Simulation summary

1. hydroxylated (-111) face of monoclinic-phase HfO2 bearing 2.3 terminal and 2.3 bridging OH groups per square nanometer, N atom (in C6H19N3OTa; bonded to 2 C and Ta, and to Hf of the surface) of the adsorbed product of the step O-Ta(NMe2)4* + H2O → O-Ta(NMe2)3(OH)* + HNMe2 (earlier: Ta(NMe2)5 binds at O-H and loses NMe2 as HNMe2), adsorbate coverage of 0.76 per nm²: PBEsol ΔSCF on r2SCAN+rVV10 geometries (remark: not checked against measurements; the product may have lower forms) N 1s core-level shift vs. N bonded to 2 C and Ta in gas-phase Ta(NMe2)5, averaged over 5 such atoms 0.32 eV
2. HCOOH* → HCOO* + H* on Mo(321) precovered with 1.2 C6H6/nm², A = 1.67 nm²: r2SCAN+rVV10//rev-vdW-DF2 (remark: the same calculation in rev-vdW-DF2 missed its lab check on clean surfaces' barriers; any barrier to entering the layer is left out) energy of the activated complex relative to the reactant in the gas phase -1.57 eV
3. OOH adsorbed on the MeCp-precovered Ir(111) surface (1.9 MeCp/nm²), A = 1.61 nm²: r2SCAN+rVV10//rev-vdW-DF2 (remark: the same calculation in rev-vdW-DF2 missed its lab check on clean surfaces; an adsorbed state may be short-lived) formation energy (reference species: H2O(g), H2(g)) 3.01 eV
4. ordered Ga0.75Al0.25P (P-43m), point defect Ni_Al, ordered phase of the alloy: DD-RSH-CAM shortest Ni–P bond length, q = 0 2.36 Å, displacement of Ni from the lattice site in charge state 0 0.07 Å, shortest Ni–P bond length, q = -1 2.36 Å, displacement of Ni from the lattice site in charge state -1 0.10 Å
5. hydroxylated (101) face of α-cristobalite SiO2 with 4.9 OH nm⁻² present as single silanols, band of the Si-O stretch of OH bonded to Si (mixed with the motion of the slab's own bonds; the lower in wavenumber of 2 such; 2 modes per cell) at the reacting site after the step O-H* + SiMe3(NEt2) → O-SiMe2(NEt2)* + CH4, simulation cell of 1.6 nm²: r2SCAN+rVV10 (remark: not checked against measurements; the product may have lower forms) integrated IR absorption intensity per cell, polarised along the surface normal 110 km/mol
6. amorphous gallium zinc oxide with an atomic Ga:Zn ratio of 1:1, O atom (neighbours Ga at 1.93 Å (which has 5 O), Ga at 1.95 Å (4 O), Zn at 2.01 Å (4 O), Zn at 2.22 Å (4 O); 2.64 Å from the defect) at an O vacancy (charge 0; the missing O was bonded to 1 Ga and 3 Zn; nearest metals Zn at 1.4 Å, Zn at 1.8 Å, Zn at 2.1 Å, Ga at 2.2 Å and Ga at 3.5 Å): HSE06 on r2SCAN geometries (remark: such values missed their lab check; a learned potential made the glass) ¹⁷O QCC (C_Q) -2.41 MHz, quadrupole asymmetry parameter η 0.68
7. cubic Y2O3 (Ia-3), nearest-neighbor Ge_Y–Si_Y pair, energetically preferred configuration in each charge state: DD-r2SCAN (remark: not checked against measurements) minimum principal component of the elastic dipole tensor for q = 0 (positive = expansive) -13.6 eV, intermediate eigenvalue of the elastic dipole tensor in charge state 0 (positive for lattice expansion) -6.9 eV, highest principal component of the elastic dipole tensor, P_max (charge state 0, positive for expansion of the host) -6.1 eV
8. gas-phase formation of VH(O)Cl2 and SiCl(CH3)3 from VOCl3 and SiH(CH3)3 via ligand exchange: transition-state theory with Eckart tunneling on PBE0-D3(BJ)//ωB97X-D3(BJ) (remark: not checked against measurements) log₁₀[k_∞(100 °C)/(cm³ molec⁻¹ s⁻¹)] -24.2, log₁₀[k_∞(200 °C)/(cm³ molec⁻¹ s⁻¹)] -22.2, log₁₀[k_∞(300 °C)/(cm³ molec⁻¹ s⁻¹)] -20.9, log₁₀[k_∞(400 °C)/(cm³ molec⁻¹ s⁻¹)] -20.0